missing O atom near the interface of amorphous Al₂O₃ with amorphous SiO₂, 1.2 Å into the amorphous Al2O3 from interface 1, total charge +2, reaction: H in the O vacancy + H on a nearby anion → the vacancy + H2 by r2SCAN meta-GGA (remark: one path at one site in one model; an end point may not be fully relaxed; the reactants have a lower arrangement; not checked against measurements) => reaction energy (final less initial state) 0.00 eV
gaseous GaH(NH2)2, name: diamidohydridogallium by B2GP-PLYP-D3(BJ)//ωB97X-D3(BJ) (remark: not checked against measurements) => adiabatic ionization energy 8.89 eV
gaseous InCl(OiPr), name: chloro(isopropoxo)indium by binary-encounter-Bethe (BEB) theory on Hartree-Fock orbitals with an ωB97M-V threshold (remark: not checked against measurements) => peak total electron-impact ionization cross section 16.1 Å², electron energy at the peak of the ionization cross section 78 eV
the gas-phase ligand exchange Zn(C2H5)2 + AlH3 → ZnH(C2H5) + AlH2(C2H5) by collision-limit rate theory on PBE0-D3(BJ)//ωB97X-D3(BJ) (remark: not checked against measurements; no saddle was found, and the real rate may be far lower) => log10 of an upper bound on the rate constant in cm³ molecule⁻¹ s⁻¹ (100 °C, high-pressure limit) -9.3, log10 of an upper bound on the rate constant in cm³ molecule⁻¹ s⁻¹ (200 °C, high-pressure limit) -9.3, log10 of an upper bound on the rate constant in cm³ molecule⁻¹ s⁻¹ (300 °C, high-pressure limit) -9.3, log10 of an upper bound on the rate constant in cm³ molecule⁻¹ s⁻¹ (400 °C, high-pressure limit) -9.2
V_O in a-In-Zn-O (In:Zn = 1:1), independent structural model 6 with 162 atoms by r²SCAN + transition-state theory (remark: a learned potential made the glass; not checked against measurements) => activation energy of the defect's diffusivity (charge +2, 100 to 400 °C) 1.20 eV, log10 of the diffusivity's Arrhenius prefactor in cm²/s (charge +2, 100 to 400 °C) -2.7
reaction MoH* + H* → Mo* + H2* on Si-terminated hexagonal MoSi2(10-11) by harmonic transition-state theory on optB88-vdW//rev-vdW-DF2 (remark: the same calculation in rev-vdW-DF2 missed its lab check on barriers; probably too high; only an estimate, as no saddle converged) => log10 of the forward rate constant in s⁻¹ (200 °C, per site at unit coverages) 7.7, log10 of the forward rate constant in s⁻¹ (300 °C, per site at unit coverages) 9.3, log10 of the forward rate constant in s⁻¹ (400 °C, per site at unit coverages) 10.3, log10 of the backward rate constant in s⁻¹ (300 °C, per site at unit coverages) 10.4
gas-phase dissociative ionization e⁻ + RhCp(CO)(NMe3) → Rh(CO)(NMe3) + Cp⁺ + 2 e⁻ by r²SCAN-D4//ωB97X-D3(BJ) (remark: not checked against measurements) => thermochemical threshold energy at 0 K 11.21 eV
gas-phase dissociative ionization e⁻ + Te(OH)(OMe) → Te(OMe) + OH⁺ + 2 e⁻ by B2GP-PLYP-D3(BJ)//ωB97X-D3(BJ) (remark: not checked against measurements) => thermochemical threshold energy at 0 K 15.74 eV
amorphous Ga-Zn mixed oxide with a molar Ga-to-Zn ratio of 1:1, O atom (bonded to 4 Zn; 2.90 Å from the defect) at an O vacancy (charge 0; the missing O was bonded to 1 Ga and 3 Zn; nearest metals Ga at 1.6 Å, Zn at 1.8 Å, Zn at 2.5 Å, Zn at 2.7 Å and Ga at 3.6 Å) by LAK on r²SCAN geometries (remark: such values missed their lab check; a learned potential made the glass) => quadrupole coupling C_Q of ¹⁷O -2.86 MHz
the reaction Ni(CH2CHCH2)(Cp)* → Ni(cyclo[CCHCHCHCH])(CH2CHCH2)* + H* on Si-terminated NiSi2(111) precovered with 5.2 I per nm², 1.15 nm² cell by harmonic transition-state theory on r²SCAN+rVV10//rev-vdW-DF2 (remark: the same calculation in rev-vdW-DF2 missed its lab check on clean surfaces' barriers; the surface itself rearranges; DFT didn't follow the whole path; may be too fast, as any rise to the separated fragments isn't counted) => log10 of the forward rate constant in s⁻¹ (200 °C) -9.6, log10 of the forward rate constant in s⁻¹ (300 °C) -5.8, log10 of the forward rate constant in s⁻¹ (400 °C) -3.1, log10 of the reaction probability per collision from the gas (300 °C, if the layer doesn't block it) -14.8
copper dialuminide (CuAl₂) (space group #140), substitutional W on the Al site, rich limits from the elemental reference phases or the onset of spontaneous vacancy formation, neglecting secondary compound phases by RPBE on r²SCAN geometries (remark: not checked against measurements) => solution energy (Cu-rich, W from bulk W) 1.15 eV, solution energy (Al-rich, W from bulk W) 1.37 eV
polar Pca2₁ HfO₂ containing Nd on 6.25% of cation sites together with compensating O-site vacancies on 1.56% of O sites, (111) film, +2% epitaxial strain, one Hf₃₀Nd₂O₆₃ SQS supercell by r²SCAN+rVV10 => effective coordination number of Nd 6.5, mean bond length of Nd 2.362 Å, effective coordination number of Hf 6.5, mean bond length of Hf 2.137 Å, effective coordination number of O 3.3, mean bond length of O 2.144 Å
diamond cubic Si (space group Fd-3m), Sn on Si's site next to interstitial Si, net spin 1 μB at charge +1 and 0 μB at charge 0, in a metastable form at charge +1 by DD-r²SCAN (remark: one charge is never the lowest (negative U); it has rearranged away from the named sites; the pair isn't bound at some charges) => transition level above valence band (+1/0) 0.76 eV, transition level below conduction band (+1/0) 0.38 eV
the gas-phase oxidative addition Mo(C6H6)(CO)2 + NH3 → MoH(C6H6)(NH2)(CO)2 by transition-state theory with Eckart tunneling on PBE0-D3(BJ)//ωB97X-D3(BJ) (remark: the same calculation in ωB97M-V missed its lab check on rates; may be far slower at low pressure; the pair may be trapped as a complex) => log10 of the rate constant in cm³ molecule⁻¹ s⁻¹ (100 °C, high-pressure limit) -17.8, log10 of the rate constant in cm³ molecule⁻¹ s⁻¹ (200 °C, high-pressure limit) -16.9, log10 of the rate constant in cm³ molecule⁻¹ s⁻¹ (300 °C, high-pressure limit) -16.2, log10 of the rate constant in cm³ molecule⁻¹ s⁻¹ (400 °C, high-pressure limit) -15.7
BH₃ adsorbed on hydroxylated monoclinic ZrO₂(1̄11) with 4.5 × 10¹⁴ bridging OH per cm², intact molecule, surface coverage 0.75 nm^-2 by HSE06-D3//r²SCAN+rVV10 (remark: not checked against measurements; counts from the monomer, though the vapour can be largely dimers; a bond of the surface opens) => adsorption energy (negative if bound) -2.33 eV
β-trisilicon tetranitride, substitutional Nb on the Si site, charge +1, atom: N with 2 Si at 1.75 Å and 1 Nb at 1.92 Å, 1.9 Å from the defect by r2SCAN meta-GGA => Bader charge of N (ground state) -1.98 e, change in the Bader charge of N (from the perfect crystal) 0.33 e
α-PbO2-type TiO2 with 1 Lu for Ti and 1 Ta for Ti in 8 formula units, lowest arrangement found, stress-free, space group C2 by r²SCAN+rVV10 (remark: not checked against measurements; functionals give different forms of the α-PbO2-type cell; the α-PbO2-type cell's phonons weren't tested) => mean bond length of Ti 1.935 Å, effective coordination number of Ti 5.4, mean bond length of Ta 1.988 Å, effective coordination number of Ta 5.6, mean bond length of Lu 2.157 Å, effective coordination number of Lu 5.8
AlH₃Cl_ads → AlH₃_ads + Cl_ads on aluminum-terminated RuAl(100) by harmonic transition-state theory on RPBE//rev-vdW-DF2 => log10 of the forward rate constant in s⁻¹ (200 °C) 6.8, log10 of the forward rate constant in s⁻¹ (300 °C) 7.9, log10 of the forward rate constant in s⁻¹ (400 °C) 8.7, log10 of the backward rate constant in s⁻¹ (300 °C, per site at unit coverages) 9.2
the aqueous cleavage of the Si-Si bond of SiH2-SiH2 in the ring SiH2(SiH2)4 (a cluster model of amorphous silicon) by HF2⁻, 3 further explicit waters, etchant at 1 mol/L, associative path by ωB97M-V/SMD//B3LYP-D4 (remark: this method missed its lab check; no saddle was found, so a constrained structure stands in for it; in ωB97M-V/SMD it lies below a neighboring minimum, so is no barrier from that side) => Gibbs energy of the second transition state relative to the separated reactants (Si-Si breaks, 25 °C) 77.7 kJ/mol
gaseous TaCl3(NMe2), name: trichloro(dimethylamido)tantalum by ωB97M-V//ωB97X-D3(BJ) (remark: a ground state's spin is unsure; spin-contaminated) => change in the anion's energy on relaxing from the neutral's geometry -0.45 eV
*SiCl₄ → *SiCl₃ + *Cl over Ir(111) by rev-vdW-DF2 (remark: the saddle is mainly another motion than the bond's breaking) => Si-Cl distance in the transition state (breaking bond) 2.06 Å, magnitude of the transition state's imaginary frequency (rigid slab) 121 cm-1, net Bader charge on the adsorbate in the transition state -0.02 e, zero-point correction to the forward barrier -0.02 eV
hafnium zirconate (HfZrO₄) (space group #4), F in an interstitial position, ordered phase of the alloy by r2SCAN meta-GGA (remark: the guest may have taken a host atom's site) => Bader charge of the F atom (defect charge +3) -0.81 e, Bader charge of the F atom (defect charge +2) -0.81 e, Bader charge of the F atom (defect charge +1) -0.81 e
surface reaction Al(CH₃CH(CH₃)O)I(ads) → Al(CH₃CH(CH₃)O)(ads) + I(ads) on Al₃Ti(110) with Al termination by r²SCAN+rVV10//rev-vdW-DF2 (remark: this method puts whole depositions too far uphill) => reaction energy (each species adsorbed separately) 0.80 eV
an isolated pair of neutral Ge and Cd atoms, lowest electronic state found, relative to the separate atoms by scalar-relativistic MP2 (remark: not checked against measurements) => interaction energy (0.7 Å apart) 718.4 eV, interaction energy (0.8 Å apart) 444.0 eV, interaction energy (0.9 Å apart) 280.4 eV, interaction energy (1 Å apart) 174.6 eV, interaction energy (1.1 Å apart) 108.5 eV, interaction energy (1.2 Å apart) 68.05 eV
AlN(0001), with three F for every four top Al atoms, band of the Al-F stretch of F bonded to Al (3 modes per cell), 1.0 nm² supercell by r²SCAN+rVV10 (remark: not checked against measurements; the slab has an unscreened polarization field) => infrared intensity (per cell, field normal to the surface) 150 km/mol
dipolar dissociation (DD) channel e⁻ + CO(OH)₂ → [HOCO₂]⁻ + H⁺ + e⁻ (gas phase), parent molecule: carbonic acid by CCSD(T)//ωB97X-D3(BJ) (remark: not checked against measurements) => thermochemical threshold energy at 0 K 14.61 eV
pristine (100) surface of TiN, reaction Ru(C6H6)(chd) → Ru(chd)* + C6H6* (Ru(C6H6)(chd) = (benzene)(1,3-cyclohexadiene)ruthenium) at a full inhibitor layer of aniline (bound by aniline → C6H6N* + ½ H2; 4.5 per nm²), less one molecule per cell,, 1.78 nm² surface unit cell by optB88-vdW//r²SCAN+rVV10 (remark: not checked against measurements; from a constrained structure, not a true saddle; its electronic state is in doubt) => activation barrier (from the adsorbed state) 3.09 eV
the aqueous cleavage of the Sn-O bond of Sn(OH)3-OSn(OH)3 (a cluster model of SnO2) by F⁻, 4 further explicit waters, etchant at 1 mol/L, an alternative to the lowest path found, a path on which the metal first binds the new group by ωB97M-V/SMD//B3LYP-D4 (remark: this method missed its lab check; the metal has fewer neighbors than in many solids, so may react far more easily than its film; the metal may hold too few waters; ωB97M-V's barriers on metals are below measured ones; forms with a further bridge, which can be much lower, were left out) => Gibbs energy barrier at 25 °C (largest rise from the reactants or any minimum reached first) 54.2 kJ/mol
substitutional NH on the S site in a freestanding 2H-MoS₂ monolayer by r²SCAN+rVV10 (remark: not checked against measurements) => formation energy when neutral (from N2 gas, H2 gas and α-S) 0.08 eV
methylated amorphous SiO₂ with 2.8 Si-CH₃/nm² and 1.4 OH/nm² (model of SiOCH), reaction Ru(acac)2(CO)2 → Ru(acac)2(CO)* + CO (Ru(acac)2(CO)2 = bis(acetylacetonato)dicarbonylruthenium), 1.45 nm² surface unit cell by r²SCAN+rVV10 (remark: not checked against measurements; one patch of a glass that a learned potential made; the slab may have a lower form) => reaction energy (from the separated reactants to the adsorbed products) 0.43 eV, reaction energy (from the separated reactants to the separated products) 0.68 eV, desorption energy of the gaseous product 0.25 eV
NiCp(NO) adsorbed on Ni/Si-terminated NiSi(010) (axes b < a < c) by optB88-vdW//rev-vdW-DF2 (remark: the same calculation in rev-vdW-DF2 missed its lab check on binding energies) => harmonic free energy of adsorption at 10 Pa (200 °C) -1.61 eV, harmonic free energy of adsorption at 10 Pa (300 °C) -1.34 eV, harmonic free energy of adsorption at 10 Pa (400 °C) -1.07 eV
amorphous In-Zn mixed oxide with a molar In-to-Zn ratio of 1:3, O atom (bonded to 2 In and 2 Zn; 2.82 Å from the defect) at an O vacancy holding one H (charge -1; as H on metal; the missing O was bonded to 3 In and 1 Zn; nearest metals In at 1.7 Å, Zn at 2.0 Å, Zn at 2.2 Å, Zn at 2.7 Å and Zn at 3.0 Å) by LAK on r²SCAN geometries (remark: such values missed their lab check; a learned potential made the glass; it may ionize in a larger cell; metals trap two of the electrons, and in HSE06 such forms are almost never as stable as charge +1) => quadrupole coupling C_Q of ¹⁷O 1.70 MHz